First-principles data

| formula | symmetry | case | theory | remark | result |
|---|---|---|---|---|---|
| Fe3NiP4 | Pm | - | DFT-LDA | - | mean density of states in a window of roughly ±0.2 eV centred on EF 0.372 states/eV per atom |
| Mg4TeSe3 | R3m | - | RPBE | - | formation energy -1.15 eV atom⁻¹ |
| manganese iodide | P-3m1, trigonal | - | rev-vdW-DF2 | not the ground state | lowest Γ-point phonon frequency excluding acoustic modes (imaginary reported as negative) 63.27 1/cm |
| K4SbTaO6 | P3, trigonal | - | DFT-LDA | - | CBM effective mass 1.39 m_0 |
| CdSn5S6 | Pm | -0.75% biaxial strain in the (010) plane | HSEsol | - | computed band-gap energy 0.97 eV |
| hafnium zirconium sulfide Hf2Zr3S10 | - | ultrathin sheet, +1.2% in-plane biaxial strain | HSE06@PBE | - | ionization potential 7.08 eV |
| Ga2NP | P-6m2, hexagonal | - | PBE+D3(BJ) | - | V/N 16.6 Å3/atom |
| lithium lead rhenium oxide LiPb2ReO6 | Fm-3m, cubic | - | MACE-MPA-0 (machine-learned potential) | - | V/N 12.9 Å3/atom |